First-principles data

Crystal  Space group  Case  Functional  Remark  Result
NbO(AsO4)  P4/n  N-for-O substitution (N_O), Wyckoff site 8g, x = 0.05, y = 0.7, z = 0.77  r²SCAN with HSE06 band edges  further charges may be stable  transition level ε(3+/0) measured from the VBM 2.06 eV; transition level ε(3+/0) measured down from the CBM 2.78 eV; transition level ε(0/-) measured from the VBM 2.24 eV; transition level ε(0/-) measured down from the CBM 2.60 eV
barium platinum phosphide BaPt2P  I41/amd  (101)-oriented surface, Ba-terminated, with P beneath  r²SCAN+rVV10  -  vacuum work function 2.44 eV
hexagonal ZnSe  -  Co-for-Zn substitution (Co_Zn)  r²SCAN with HSE06 band edges  -  number of unpaired electrons per defect of charge 0 3; number of unpaired electrons per defect of charge -1 2
strontium calcium phosphide Sr2CaP2  Ibam  vacant Ca site (Va_Ca)  r²SCAN+rVV10 with HSE06 band edges  further charges may be stable  transition level ε(0/2-) measured from the VBM 0.57 eV; transition level ε(0/2-) measured down from the CBM 1.39 eV
phenacite-type Ge3N4(0001) surface  -  Ge3N4-terminated, with Ge3N4 beneath, from the bulk band edges  hybrid DFT (HSE06)  -  VBM depth below vacuum 6.84 eV
AgCuCdSiS4(103) surface  I-4  Ag-terminated, with S beneath, from the bulk band edges  hybrid DFT (HSE06)  -  VBM depth below vacuum 6.07 eV
NpS2I2  C2/m  -  r²SCAN+rVV10  -  net spin moment 0.00 μ_B/atom
rock-salt MgS  Fm-3m  Li-for-Mg substitution (Li_Mg)  r²SCAN with HSE06 band edges  further charges may be stable  transition level ε(0/-) measured from the VBM 0.53 eV; transition level ε(0/-) measured down from the CBM 3.28 eV
YPS  Pnma  F on S's site, site 4c at 0.01 0.25 0.32, in the growth that favours it most  r²SCAN with HSE06 band edges  -  formation energy in the +1 charge state with the Fermi level at the valence band maximum 0.28 eV; formation energy in the 0 charge state with the Fermi level at the valence band maximum 1.17 eV
sinoite (Si2ON2)  -  Ga-for-Si substitution (Ga_Si)  hybrid DFT (HSE06)  further charges may be stable  emission linewidth at room temperature for electron capture by the 0 charge state 0.76 eV
MgSeO4  Cmcm  O vacancy, site 8f at 0 0.24 0.04  r²SCAN with HSE06 band edges  further charges may be stable  ZPL of the conduction-band-to-defect transition (initial charge state +1) 4.41 eV; reorganisation energy λ for electron capture by a centre of charge +1 1.16 eV; mean phonon energy ħω for electron capture at q = +1 71 meV; S (Huang–Rhys, lower bound) for e⁻ capture at q = +1 16.3; classical barrier for electron capture by multiphonon emission at a center of charge +1 2.27 eV; PL peak position for radiative electron capture by the +1 charge state 3.25 eV
niobium palladium selenide Nb2Pd3Se8  Pbam  As-for-Se substitution (As_Se), Wyckoff position 4g (0.03, 0.84, 0), chemical potential limit giving the lowest defect formation energy  r²SCAN with HSE06 band edges  -  formation energy (EF = Eg/2) 1.12 eV
AgC2S2O6F6(010) surface  P-1  O-terminated, with F beneath  r²SCAN+rVV10  -  isotropic part of the surface stress tensor (positive for tension) 0.0 N/m
Cu2MgGeSe4(101) surface  I-42m  terminated by a half-occupied layer of Mg, with Se beneath, from the bulk band edges  hybrid DFT (HSE06)  -  EA 4.58 eV
mercury zinc selenide HgZn2Se3  Cc  vacant Hg site (Va_Hg)  hybrid DFT (HSE06)  -  transition level ε(2+/0) measured from the VBM 0.29 eV; transition level ε(2+/0) measured down from the CBM 1.15 eV; transition level ε(0/2-) measured from the VBM 0.50 eV; transition level ε(0/2-) measured down from the CBM 0.93 eV
L10 PtZn  -  -  DFT (r2SCAN)  -  shortest Pt–Zn bond length 2.66 angstrom